Calculated properties

initially bare Si0.5Ge0.5(100), with buckled dimers (p(2×2)), after adsorbing 3.3 Cl per nm², 1.23 nm² cell; r²SCAN+rVV10 (remark: one random arrangement of the alloy); no. of broken back bonds (whole cell) 0
clean anatase TiO2(001) with 0.8 O/nm² exchanged for S, in-plane supercell area: 1.28 nm2; r²SCAN+rVV10 (remark: the starting surface has a lower form); no. of broken back bonds (whole cell) 0
initially bare α-Al2O3(1-102), after adsorbing 6.6 HBr per nm², 1.22 nm² cell; r²SCAN+rVV10 (remark: a rebuilt layer, which a real surface needn't reach); no. of broken back bonds (whole cell) 4
initially clean Mo(100) after adsorption of 2.5 F atoms per nm², in-plane supercell area: 0.79 nm2; r²SCAN+rVV10 (remark: r2SCAN+rVV10's magnetism here may be an artefact); no. of broken back bonds (whole cell) 0
SrO-terminated tetragonal SrTiO3 (001), originally clean, after adsorbing 5.0 HCl per square nanometre, in-plane supercell area: 1.21 nm2; r²SCAN+rVV10 (remark: a rebuilt layer, which a real surface needn't reach); no. of broken back bonds (whole cell) 12